Task: estimate the PBE result for monoclinic ZrGeSi2O8 (space group P2/m) (biaxially strained by +1% in the (100) plane).
Answer: hole mass (harmonic mean over directions) 1.702 m_e, energy relative to the unstrained cell 2.320 meV/atom and mean in-plane stress, positive in tension 3.899 GPa

Q: What does rev-vdW-DF2 give for orthorhombic Pb2AsTaO6 (space group Pmm2) (lattice fixed to that of Pb2SbTaO6)?
A: The theoretical smallest direct gap is 1.661 eV.

Task: estimate the PBEsol result for alpha-GaLiO2 (uniaxial [0001] strain of -1.5%).
Answer: energy relative to the unstrained cell 1.480 meV/atom and uniaxial stress, positive in tension -3.107 GPa

Task: estimate the MACE-MPA-0 (machine-learned potential) result for rhombohedral CoRuSi4 (space group R-3m).
Answer: volume 14 Å³ per atom